Computed values

PBEsol predicts that hexagonal perovskite Ba5Ta4O15 (+1.6% [1-100] uniaxial strain, lateral dimensions fixed) has a lowest zone-center optical phonon frequency (negative if imaginary) of 55.57 1/cm. HSE06 gives Ta4CoSi [I422] (+0.8% uniaxial strain along [110]) a lowest zone-center optical phonon frequency (negative if imaginary) of 84.08 1/cm. PBEsol predicts that MgHg3S3Te [Pmn21] has a lowest zone-center optical phonon frequency (negative if imaginary) of 20.21 1/cm. PET-OMat-S (machine-learned potential) predicts that NbZn2Ga [P4/mmm] has a lowest zone-center optical phonon frequency (negative if imaginary) of 138.7 1/cm. PBEsol predicts that Nb4Ni4SiGe3 [I4mm] has a lowest zone-center optical phonon frequency (negative if imaginary) of 110.3 1/cm. HISS gives SnFe3Ge2 [P6/mmm] (under uniaxial strain of -1.5% in the [11-20] direction) a lowest zone-center optical phonon frequency (negative if imaginary) of 49.71 1/cm. PET-OMat-S (machine-learned potential) gives thallium tantalum selenide [I-43m] a lowest zone-center optical phonon frequency (negative if imaginary) of 22.64 1/cm. PBEsol gives HgCd2SSe2 [P3m1] a lowest zone-center optical phonon frequency (negative if imaginary) of 23.82 1/cm. PET-OMat-S (machine-learned potential) predicts that Cd3HgZn2Te6 [P3m1] (1.5 GPa) has a lowest zone-center optical phonon frequency (negative if imaginary) of 16.17 1/cm. r2SCAN gives Ba2CuO2F [R-3m] (under biaxial strain of -1% in the (0001) plane) a lowest zone-center optical phonon frequency (negative if imaginary) of 47.52 1/cm, a one-third of the trace of the high-frequency dielectric tensor of 3.499, a direction-averaged n(0) of 1.871 and a ne − no of -0.140. r2SCAN gives cuprite red copper oxide (under biaxial strain of +1% in the (110) plane) a lowest zone-center optical phonon frequency (negative if imaginary) of 70.06 1/cm. HSE06 predicts that TiIr5 [Cmmm] has a lowest zone-center optical phonon frequency (negative if imaginary) of 106.0 1/cm. PBEsol gives Zr2Pt2GaAl [P-6m2] a lowest zone-center optical phonon frequency (negative if imaginary) of 63.63 1/cm. r2SCAN gives PbCd3Se2Te2 [Cm] (at the lattice parameters of PbGe3Se2Te2) a lowest zone-center optical phonon frequency (negative if imaginary) of -30.15 1/cm. PET-OMAD-S (machine-learned potential) predicts that half-Heusler ZrIrSb has a lowest zone-center optical phonon frequency (negative if imaginary) of 161.7 1/cm. PBEsol gives ScHfN2 [P63/mmc] a lowest zone-center optical phonon frequency (negative if imaginary) of 79.63 1/cm, a phonon-limited basal-plane resistivity at 300 K of 20.79 micro-ohm cm, a phonon resistivity ρph parallel to c at T = 300 K of 10.63 micro-ohm cm, an electron-phonon mass enhancement parameter λ of 0.386 and an electronic MFP λe (T = 300 K) of 8.571 nm.